Calculated properties

Crystal  Case  Theory  Remark  Mean Bader charge on Mn atoms [e]  Mean Bader charge on Hf atoms [e]  Mean Bader charge on O atoms [e]
antipolar Pbca phase of HfO2 with Mn substituted on 3.12% of the cation sites and 1.56% of the O sites vacant for charge compensation  stress-free, one quasi-random Hf31MnO63 cell  r²SCAN+rVV10  -  1.50  2.73  -1.37
polar orthorhombic (Pca21) HfO2 with Mn on 9.38% of the cation sites and compensating vacancies on 4.69% of the O sites  stress-free, one quasi-random Hf29Mn3O61 cell  r²SCAN+rVV10  the polar phase is strongly distorted  1.53  2.72  -1.37